Calculated properties

When the Fd-3m germanium host with gallium impurities at 3.12% occupancy of the Ge site (1.4×10²¹ cm⁻³) (periodic dopants in charge state q = 0, undoped lattice parameters from r2SCAN, w/o SOC, CB edge taken as Ec(L)) is calculated with DFT-r2SCAN (remark: not checked against measurements), the depth of EF below the valence-band edge for rigid undoped-host bands with the same hole count is 0.495 eV and the rigid-band DOS at EF of the host at the same p-type carrier concentration is 4.8e+21 per eV per cm³.
We ran RPBE//r2SCAN+rVV10 on the reaction HF(g) → HF(surface, split or whole) on rearranged form of fluorinated rutile TiO2(110), with terminal F and bridging F, after adsorbing 0.9 HF per nm² (1.15 nm² cell) (remark: not checked against measurements; sensitive to the slab's thickness) and found that its mean differential reaction energy over the range from zero to this coverage is -0.24 eV.
When rutile TiO₂ with 1 Ti replaced by Mg and 1 oxygen vacancy in a supercell of 8 formula units ((001) film, biaxial strain ε = 0%, minimum-energy configuration among those sampled, Cm space group, ideal rutile coordinates with a ≤ b) is calculated with PBEsol on r2SCAN+rVV10 geometries (remark: not checked against measurements), the mean Born effective charge Z*aa of O is -2.72 e, the mean Born effective charge Z*bb of O is -2.72 e and the average Born effective charge of O along the c axis is -3.15 e.
We ran HSE06 on r2SCAN geometries on a Ga atom (bonded to 4 O; 2.93 Å from the defect) at an O vacancy (charge +2; the missing O was bonded to 2 Ga and 1 Zn; nearest metals Ga at 2.5 Å, Ga at 2.9 Å, Zn at 3.0 Å, Ga at 3.6 Å and In at 3.8 Å) in amorphous InGaZnO4 of low density (4.75 g/cm³) (remark: such values missed their lab check; a learned potential made the glass) and found that its ⁷¹Ga QCC (C_Q) is 21.4 MHz.
We ran ωB97M-V//ωB97X-D3(BJ) on the gas-phase reaction SOF₂⁻ → SOF + F⁻ (remark: not checked against measurements) and found that its E_diss at 0 K is 1.79 eV.
We ran harmonic transition-state theory on r2SCAN+rVV10//rev-vdW-DF2 on the reaction Al(CH3)3* → Al(CH3)2* + CH3* on Al-terminated θ-CuAl2(001) precovered with 1.6 hfac per nm² (1.83 nm² cell, hfac: hexafluoroacetylacetonate) (remark: the same calculation in rev-vdW-DF2 missed its lab check on clean surfaces' barriers; the barrier may be far too high, as the path may not begin at the reactant's lowest pose; the surface itself rearranges; the layer rearranges into a higher form than its reference, and a lower one may exist; may be too fast, as any rise to the separated fragments isn't counted) and found that its common logarithm of the reaction probability per surface collision from the gas phase at 300 °C, layer blocking not included is 0.0.
When the gas-phase dissociation Co(CO)(NO)(N2)⁺ → Co(CO)(N2)⁺ + NO is calculated with ωB97M-V//ωB97X-D3(BJ) (remark: not checked against measurements; spin-contaminated), the E_diss at 0 K is 0.92 eV.
We ran DFT-r2SCAN on a Ti substitutional (Ti_{C}) in C in Fd-3m, no. 227 and found that its d_min(Ti–C), q = +1 is 1.80 Å, its magnitude of the Ti displacement from its lattice site for defect charge +1 is 0.47 Å, its d_min(Ti–C), q = 0 is 1.78 Å and its magnitude of the Ti displacement from its lattice site for defect charge 0 is 0.49 Å.
When an I atom (bonded to Ti; accepting an H bond from N; one of 4 alike) of intact adsorbed TiI4 on (0001) surface of β-Si₃N₄ with NH₂ and NH coverages of 6.0 and 6.0 nm⁻² (adsorbed at a surface density of 0.67 × 10¹⁴ per cm²) is calculated with PBEsol ΔSCF on r2SCAN+rVV10 geometries (remark: not checked against measurements; a bond of the surface opens), the core-level I 3d5/2 binding-energy shift (relative to I bonded to Ti in gaseous titanium tetraiodide) is -3.56 eV.
We ran r2SCAN+rVV10 on HF-adsorbed a-HfO₂ (15.1 HF/nm², initially bare surface) (periodic surface cell, 1.20 nm² in area) (remark: a rebuilt layer, which a real surface needn't reach; one patch of a glass that a learned potential made) and found that its Bader charge before modification (mean), lifted surface Hf bonded to 6 added F is 2.66 e and its Bader charge after modification (mean), lifted surface Hf bonded to 6 added F is 2.89 e.
We ran r2SCAN+rVV10 on a C atom (in C2H4; bonded to 2 H and C, and to Si of the surface; one of 2 alike) of reacted C2H4 (inserted into a surface Si-Si bond) on Si(100)-(2×1), with one OH and one H on each dimer, and every OH on the same side of the row (coverage 0.85 per nm²) (remark: other products may be lower) and found that its r(C-H) is 1.10 Å, its d(C–C) is 1.53 Å, its distance from adsorbate C to the bonded surface Si atom is 1.90 Å and its Δz above the uppermost heavy atom of the adsorbate-free surface is 0.0 Å.
We ran RPBE ΔSCF on r2SCAN+rVV10 geometries on a surface Ru atom (bonded to 9 Ru, and to Si of the adsorbate; level with the adsorbate-free surface's top heavy atom; one of 2 alike) beside intact adsorbed SiCl2 on bare Ru(0001) (coverage 0.99 per nm²) (remark: its lab check passed, but had no case like this; at best metastable, as a reacted form is lower) and found that its Ru 3d5/2 core-electron binding energy (CEBE) from EF on a scale anchored to one measured line is 279.59 eV and its XPS chemical shift of Ru 3d5/2 from the substrate component is -0.40 eV.
When the fragmentation of surface-bound Al(CH₃CH(CH₂)CH₃)Cl into AlCl and CH₃CH(CH₂)CH₃ adsorbates on the aluminum-terminated (110) facet of Al₃Ta is calculated with r2SCAN+rVV10//rev-vdW-DF2 (remark: the same calculation in rev-vdW-DF2 missed its lab check; no saddle, and the path may rise further; the top lies below the separated reactants or products), the top of the proposed energy profile, referenced to the adsorbed reactant is 0.66 eV.
When the surface step SiH₂OC(CH₃)(CHC(CH₃)(O))* → SiHOC(CH₃)(CHC(CH₃)(O))* + H* on the Co/Si-terminated CoSi(100) surface is calculated with rev-vdW-DF2 (remark: not checked against measurements), the reaction energy at infinite separation of the adsorbed species is 0.46 eV.
When gaseous Nb(OH)4 (name: tetrahydroxoniobium) is calculated with PBE0-D3(BJ)//ωB97X-D3(BJ) (remark: not checked against measurements), the first vertical ionization energy is 6.95 eV, the adiabatic IE is 5.76 eV, the AEA is 0.21 eV and the anion vertical electron detachment energy (VEDE) is 1.07 eV.
When an O vacancy holding one H (charge 0; as H on metal; the missing O was bonded to 1 In and 2 Ga; nearest metals In at 1.5 Å, Ga at 1.8 Å, Zn at 2.3 Å, Ga at 2.8 Å and Zn at 3.7 Å) in amorphous 1:2:1 indium-gallium-zinc oxide is calculated with LAK on r2SCAN geometries (remark: not checked against measurements; a learned potential made the glass; this form is never the stable one in HSE06), the standard deviation of the full EPR spectrum due to In, Ga and H hyperfine splittings is 310.5 mT, the RMS field spread σB of the whole In, Ga and H EPR hyperfine pattern about its center of gravity (largest single-nucleus contribution excluded) is 18.8 mT and the normalized participation ratio of the spin density (~170-atom cell) is 0.048.
We ran DFT-r2SCAN on hydrogen trapped by the iridium vacancy in Ir1 Si1 in Pnma, no. 62 (H coordinated by 1 Ir and 1 Si) (remark: rough, from a coarse k-mesh) and found that its defect relaxation volume is -0.6 Å³.
We ran r2SCAN+rVV10 on one triplet O2 molecule in P-doped silica glass (PSG, atomic P/Si = 1/8, Si₃₂P₄O₇₄ supercell) (remark: not checked against measurements; the glass is a bond-switching model; the search can miss sites where the gas takes an electron or reacts) and found that its dissolution energy at the most favourable site (referenced to the free gas, negative for binding, 5-cell median) is -0.30 eV and its ΔE_sol with ZPE (most stable site, relative to the free gas, < 0 if bound, median of 5 cells) is -0.28 eV.
When a Cr substitutional (Cr_{Ta}) in Ta in Im-3m, no. 229 is calculated with RPBE, the on-site magnetic moment of the solute is 0.0 μB and the defect-induced magnetic moment change ΔM is 0.0 μB.
When an isolated neutral S–Pd atom pair (lowest electronic state found, head-on collision, vs. center-of-mass energy) is calculated with scalar-relativistic LDA (remark: not checked against measurements), the minimum approach distance at an energy of 1000 eV is 0.550 Å and the minimum approach distance at an energy of 3000 eV is 0.3764 Å.
When the gas-phase dissociative electron attachment e⁻ + GeCl2(NMe3) → GeCl(NMe3)⁻ (as loosely held pieces) + Cl is calculated with r2SCAN-D4//ωB97X-D3(BJ) (remark: not checked against measurements), the minimum energy thermochemically required for the reaction at 0 K is 3.68 eV.
When thiophene adsorbed on bare RuO2(110) (adsorbed as the whole molecule, 0.85 per square nanometre) is calculated with r2SCAN+rVV10 (remark: this method missed its lab check; the slab's magnetism is unchecked; the slab's magnetism is probably much exaggerated), the energy of adsorption, negative when adsorption is favorable is -2.25 eV.
We ran rev-vdW-DF2 on the reaction TiCpCl3(g) + 7/2 SiH4(g) → TiSi2(s) + 3/2 SiCl2(g) + 5/2 C2H4(g) + 9/2 H2(g) (remark: this method missed its lab check, putting depositions too far uphill) and found that its ΔE_rxn (electronic) is 2.36 eV, its reaction free energy ΔG(T = 200 °C, pi = 1 bar for each gas) is -0.13 eV, its reaction free energy ΔG(T = 300 °C, pi = 1 bar for each gas) is -0.66 eV and its reaction free energy ΔG(T = 400 °C, pi = 1 bar for each gas) is -1.19 eV.
When gaseous SnMe3 (name: trimethyltin) is calculated with binary-encounter-Bethe (BEB) theory on Hartree-Fock orbitals with an ωB97M-V threshold (remark: not checked against measurements), the total electron impact ionisation cross-section at 8 eV is 0.176 Å², the total electron impact ionisation cross-section at 10 eV is 0.612 Å², the total electron impact ionisation cross-section at 12 eV is 1.37 Å², the total electron impact ionisation cross-section at 15 eV is 2.61 Å², the total electron impact ionisation cross-section at 20 eV is 5.89 Å² and the total electron impact ionisation cross-section at 30 eV is 10.1 Å².